Calculated properties

With transition-state theory with Eckart tunneling on CCSD(T)//ωB97X-D3(BJ), we obtain for the protonolysis reaction RhCl3(g) + N2H4(g) → Rh(NH2NH)Cl2(g) + HCl(g) (remark: the same calculation in ωB97M-V missed its lab check on rates; in ωB97M-V at 300 °C it's limited by collisions, so only an upper bound; a ground state's spin is unsure; overstated, as the saddle lies below the reactants; its basis overbinds saddles with such heavy atoms, so the barrier is probably too low) a log₁₀[k_∞(100 °C)/(cm³ molec⁻¹ s⁻¹)] of -9.4, a log₁₀[k_∞(200 °C)/(cm³ molec⁻¹ s⁻¹)] of -9.3, a log₁₀[k_∞(300 °C)/(cm³ molec⁻¹ s⁻¹)] of -9.3 and a log₁₀[k_∞(400 °C)/(cm³ molec⁻¹ s⁻¹)] of -9.2.
With LAK on r2SCAN geometries, we obtain for a Zn atom (neighbours O at 1.80, 1.82 and 2.12 Å; nearest metal Zn at 2.80 Å; 2.61 Å from the defect) at an O vacancy (charge +1; the missing O was bonded to 2 Ga and 2 Zn; nearest metals Zn at 1.8 Å, Ga at 2.1 Å, Ga at 2.4 Å, Zn at 2.6 Å and Ga at 3.1 Å) in amorphous InGaZnO4 with a low mass density of 5.53 g cm⁻³ (remark: a learned potential made the glass; this form is never the stable one in HSE06) a s-like net spin within the atom's PAW radius of -0.002 electrons, a p-orbital spin population in the atom's PAW sphere of -0.002 electrons and a d spin density integrated over the atom's PAW sphere of 0.004 electrons.
Calculations on the reaction O-H* + Ta(NMe2)5 → O-Ta(NMe2)4* + HNMe2 (first ligand exchange) on hydroxylated m-HfO2(-111) (2.3 terminal OH nm⁻², 2.3 bridging OH nm⁻²) (surface cell area 1.31 nm²) with rev-vdW-DF2//r2SCAN+rVV10 (remark: r2SCAN+rVV10 missed its lab check on barriers; a barrierless path may exist) yield an activation barrier relative to the adsorbed state of 0.07 eV, an E_TS relative to separated reactants of -1.03 eV, a barrier for the back reaction of the adsorbed products of 0.58 eV and an overall activation energy, largest rise from any state to a later one, with desorption included of 0.74 eV.
With optB88-vdW//r2SCAN+rVV10, we obtain for the reaction N-H* + PCl3 → N-PCl2* + HCl on amorphous Si3N4 with 4.3 NH2 and 4.3 NH per nm² (1.16 nm² cell) (remark: not checked against measurements; its edge-sharing tetrahedra may be unusually reactive; one patch of a glass that a learned potential made; the adsorbed by-product has given its proton to another atom; the slab has a lower form) a ΔE, separated reactants → adsorbed products of -2.06 eV and a desorption energy of the gaseous by-product of 1.30 eV.
Calculations on the reaction PhCOOH → C7H5O2* + H* (by O-H scission, opening one of the surface's Si-O bonds; PhCOOH = benzoic acid) on methylated amorphous SiO2 (a model of SiOCH), with 2.8 Si-CH3 and 1.4 OH per nm² (1.45 nm² cell) with r2SCAN+rVV10 (remark: one patch of a glass that a learned potential made; the slab may have a lower form) yield a d(H–O) of the new bond in the product of 0.99 Å and a d(O–Si) of the new bond in the product of 1.69 Å.
Calculations on polar orthorhombic (Pca21) Hf0.5Zr0.5O2 with uncompensated vacancies on 1.56% of the O sites ((111) film at -2% biaxial strain, one quasi-random Hf16Zr16O63 cell) with DFT-r2SCAN (remark: not checked against measurements) yield an ε_r^S (static, mean) of 22.5, an ε_zz^S (static, z along the film normal) of 24.1, an average ion-clamped dielectric constant ε_∞ of 5.08, a clamped static relative permittivity along a (long axis) of 19.6, an ε_22^S (static) of 23.9 and a static k value along the polar c axis at fixed strain of 23.9.
Calculations on 4H-SiC (P63mc) (4H polytype) with HSE06 (partly with r2SCAN force constants) + 3- and 4-phonon and isotope scattering (remark: not checked against measurements) yield a mean inverse phonon lifetime at 2 THz and 300 K of 1.7 ns⁻¹, a mean inverse phonon lifetime at 3 THz and 300 K of 6.0 ns⁻¹, a mean inverse phonon lifetime at 4 THz and 300 K of 5.8 ns⁻¹, a mean inverse phonon lifetime at 6 THz and 300 K of 20 ns⁻¹, a mean inverse phonon lifetime at 8 THz and 300 K of 30 ns⁻¹ and a mean inverse phonon lifetime at 12 THz and 300 K of 91 ns⁻¹.
Calculations on the reaction B-N + NH3 → B-NH2 + H-N of one molecule with one B-N bond in amorphous sp²-bonded BN (lowest found in a search over such bonds) with r2SCAN+rVV10 (remark: this method missed its lab check on reaction energies; the glass is a bond-switching model) yield a Δ_rE relative to the infinitely separated molecule and glass, negative if exoergic of -2.81 eV.
With a collision-limit estimate on ωB97M-V//PBE0-D3(BJ), we obtain for the gas-phase reaction AlEt3(SMe2) → AlEt3 + Me2S (remark: not checked against measurements) an upper bound on log10(k∞/s⁻¹) at 200 °C of 10.4, an upper bound on log10(k∞/s⁻¹) at 300 °C of 11.8 and an upper bound on log10(k∞/s⁻¹) at 400 °C of 12.7.
With PBE0-D3(BJ)//ωB97X-D3(BJ), we obtain for the gas-phase dissociation TiCl → Ti + Cl (remark: not checked against measurements; a ground state's spin is unsure) a BDE at 0 K of 4.70 eV.
With DFT (LDA), we obtain for calcium-doped HfO2 in the polar Pca2_1 phase, Ca on 3.12% of cation sites with compensating V_O on 1.56% of O sites (Hf31CaO63 SQS supercell, one configuration, matched to the polar phase's (111) plane at -1% biaxial strain, own lowest-energy orientation) (remark: not checked against measurements) an energy referenced to the polar Pca21 film of 0.0 meV per formula unit.
With B2GP-PLYP-D3(BJ)//ωB97X-D3(BJ), we obtain for gaseous GaMe2(iBu) (name: isobutyldimethylgallium) a vertical ionization energy of 8.94 eV.
With ωB97M-V//ωB97X-D3(BJ), we obtain for gaseous TiF3(NH3) (name: amminetrifluorotitanium) (remark: not checked against measurements) a vertical ionization energy of 7.99 eV, an IE_ad of 7.31 eV and an EA_v of 0.01 eV.
Calculations on tetrakis(dimethylamido)hafnium adsorbed on a full inhibitor layer of thiophene (bound by thiophene → C4H4S*; 2.5 per nm²), less one molecule per cell, on Ru(0001) (clean surface) (1.57 nm² surface unit cell) with optB88-vdW//r2SCAN+rVV10 (remark: not checked against measurements) yield a non-dissociative adsorption energy (negative if bound) of -1.35 eV.
Calculations on the gas-phase dissociative ionization e⁻ + SiH2ClBr → SiH2Cl + Br⁺ + 2 e⁻ with r2SCAN-D4//ωB97X-D3(BJ) (remark: not checked against measurements) yield a reaction threshold energy from thermochemistry at 0 K of 15.71 eV.
Calculations on the Mg-H pair (Mg_Hf–H_i) in monoclinic ZrHfO4 (No. 7) (chemically ordered alloy, most stable configuration at every charge state) with DD-r2SCAN (remark: the pair may not be bound; not checked against measurements) yield a relaxation volume in charge state -3 with the Fermi level at the valence band maximum of 6.4 Å^3, a defect relaxation volume in charge state -3 at E_F = E_CBM of -0.1 Å^3, a ∂E^f/∂ε_biax, (001) plane, tensile ε > 0, q = -3, E_F = VBM of -43 meV/% and a formation energy change per unit tensile strain under [100] uniaxial stress, q = -3, E_F at the valence band maximum of 70 meV/%.
Calculations on Mn substituting for Mo at the (112)[1-10] symmetric tilt grain boundary in C11b MoSi2 (2.44 solute atoms per nm²) with r2SCAN + Landauer transport (remark: this method missed its lab check on pure metals' clean boundaries; what a magnetic solute adds depends strongly on the functional; the functionals differ on the solute's moment; may not be converged; sensitive to the cell, as the crystal has few channels) yield an excess specific resistance relative to the clean boundary of 8.5 fΩ m², a resistance-area product of 23.3 fΩ m², an electron reflection coefficient R (mean) of 75.2 % and a conductance per area from the Landauer formula of 0.03225 ×10¹⁵ S/m².
Calculations on perovskite SrTiO3 with 1 Ti replaced by Hf in a supercell of 4 formula units (stress-free, space group P1, pseudocubic axes a ≤ b ≤ c, single domain at 0 K and fixed strain) with DFT (LDA) (remark: the same calculation in r2SCAN+rVV10 missed its lab check; a very soft mode makes the permittivity uncertain along one axis; functionals disagree over twofold along one direction; the cell is polar, so this may be a frozen ferroelectric's response; its symmetry isn't settled; omits the quantum motion that keeps real SrTiO3 non-polar) yield a ⟨ε_s⟩ of 214, an a-axis static dielectric constant of 329, a zero-frequency dielectric constant for E ∥ b of 255 and a static k value in the c direction of 57.5.
Calculations on the S vacancy (VS) in zinc-blende ZnS (No. 216) (most stable configuration of each charge state) with DFT-r2SCAN (remark: not checked against measurements) yield a relaxation volume in charge state -1 with the Fermi level at the valence band maximum of -24.7 Å^3, a defect relaxation volume in charge state -1 at E_F = E_CBM of -34.1 Å^3, a min. slope of formation energy vs. (001) biaxial tensile strain across orientational variants of the defect, q = -1, E_F = VBM of 61 meV/%, a largest (most positive) strain derivative of the formation energy among defect orientations, (001) biaxial tension, charge state -1, Fermi level at the valence band maximum of 172 meV/%, a lowest slope of formation energy vs. tensile strain among defect orientations, uniaxial stress along [110], charge -1, Fermi level at the valence band maximum of 31 meV/% and an upper limit over orientations of the formation energy vs. tensile strain slope, uniaxial stress along [110], charge -1, Fermi energy at the valence band edge of 88 meV/%.
With rev-vdW-DF2, we obtain for an N,N'-dimethylacetamidinate (Me-amd) adlayer on Al/Ni-terminated NiAl(110) (0.94 nm² cell, Me-amd: N,N'-dimethylacetamidinate) (remark: not checked against measurements; the surface itself rearranges; a forced packing, past saturation) an adlayer energy of formation normalized per adsorbate, 5.3 adsorbates per nm², reference gases CH4, NH3 and H2 of 5.07 eV.
With DFT-r2SCAN, we obtain for O on N's site next to interstitial H in wurtzite GaN (P63mc) (charge 0, Cs symmetry, atom: the defect's O, with 4 Ga and 1 H as neighbours) an on-site IFC along the stiffest principal axis (rest of the lattice fixed) of 17.0 eV/Å², a middle eigenvalue of the on-site force-constant matrix with all other atoms held fixed of 14.2 eV/Å² and an on-site force constant along the softest direction (all other atoms fixed) of 5.81 eV/Å².
Calculations on gaseous AlHCl (name: chlorohydridoaluminium) with ωB97X-D3(BJ) yield a harmonic vibrational wavenumber (mode 1 of 3, in increasing order) of 513 cm⁻¹, a harmonic vibrational wavenumber (mode 2 of 3, in increasing order) of 578 cm⁻¹ and a harmonic vibrational wavenumber (mode 3 of 3, in increasing order) of 1847 cm⁻¹.
Calculations on SiH2N(CH3)2/C49-TiSi2(021) (Si-terminated, a < c < b) with rev-vdW-DF2 (remark: this method missed its lab check) yield a ΔE_f [CH4(g)/NH3(g)/SiH4(g)/H2(g) reference] of 0.35 eV.
Calculations on gaseous SbH2Ph (name: dihydrido(phenyl)antimony) with CCSD(T)//ωB97X-D3(BJ) (remark: not checked against measurements; an electronic state is unsure) yield a vertical ionization energy of 9.26 eV.